DFT results

When the etch step (*O)3SiF + CH3F(g) → (*O)2SiF2 + *OCH3 (CH3F breaking the Si-O back bond) on α-cristobalite SiO2 cut along the (101) plane and hydroxylated to 4.9 Q³ Si–OH groups per nm² (cell area 1.63 nm²) is calculated with HSE06-D3(BJ)//r²SCAN+rVV10 (remark: not checked against measurements), the E_ads = E(surface + reactant) − E(surface) − E(reactant) is -0.41 eV and the reaction energy from separated reactants to product is 0.28 eV. We ran HSE06-D3(BJ)//r²SCAN+rVV10 with a ωB97M-V cluster correction on the reaction GeH3CH3(g) → GeH2CH3* + H* (dissociative adsorption) at the two atoms of one dimer (bare Si and bare Si) on otherwise Cl-covered Si(001)-2×1 (2.36 nm² cell) (remark: not checked against measurements) and found that its adsorption energy before reaction, E(adsorbed) − E(separated) is -0.89 eV and its reaction energy relative to the separated reactants is -2.73 eV. When the reaction SiH2Cl2(g) → SiHCl2* + H* (dissociative adsorption) at two neighbouring rebonded atoms at a step's foot (bare Ge and bare Ge) on 2×1-reconstructed Si(001) with rebonded SB steps, otherwise H-terminated (4.73 nm² supercell) is calculated with RPBE//r²SCAN+rVV10 (remark: not checked against measurements), the adsorption energy before reaction, E(adsorbed) − E(separated) is 0.17 eV and the reaction energy relative to the separated reactants is -1.35 eV.